Computed values

Task: estimate the rev-vdW-DF2 result for a bilayer of H-MoSeTe (Te-Mo-Se from the bottom) on H-MoSeTe (Se-Mo-Te from the bottom) sliding from AbA BcB to AbA CaC stacking (stacking sequence read from the bottom up, capital letters denote anions) (remark: the same calculation in r2SCAN+rVV10 missed its lab check; sensitive to the choice of valence shells).
Answer: shear domain wall width (Frenkel-Kontorova model) 3.72 nm

Q: What does rev-vdW-DF2 give for two parallel MoSi2N4 layers sliding from AbBcBbA BcCaCcB to AbBcBbA CaAbAaC registry (P = 2 GPa along the layer normal, ABC notation starting at the bottom, uppercase for anion sites) (remark: the same calculation in r2SCAN+rVV10 missed its lab check)?
A: The shear domain wall width (Frenkel-Kontorova model) is 5.77 nm.

Task: estimate the r2SCAN+rVV10 result for a parallel GaS bilayer along the AbbA BccB → AbbA CaaC sliding path (P = 1 GPa along the layer normal, ABC notation starting at the bottom, uppercase for anion sites) (remark: this method missed its lab check).
Answer: shear domain wall width (Frenkel-Kontorova model) 3.65 nm

Task: estimate the r2SCAN+rVV10 result for a bilayer of α-In2Se3-type In2S3 (fourfold side up) on α-In2Se3-type In2S3 (fourfold side down) sliding from AbBcA BaCcB to AbBcA CbAaC stacking (at -2% biaxial strain, sites lettered from the bottom, anions in capitals) (remark: this method missed its lab check; a layer's own planes slip at some shifts, so it may keep its form only by symmetry).
Answer: shear domain wall width (Frenkel-Kontorova model) 3.72 nm

Q: What does r2SCAN+rVV10 give for a bilayer of BiTeI (Te-Bi-I from the bottom) on BiTeI (I-Bi-Te from the bottom) sliding from AcB CaB to AcB AbC stacking (sites lettered from the bottom, anions in capitals) (remark: this method missed its lab check)?
A: The shear domain wall width (Frenkel-Kontorova model) is 2.68 nm.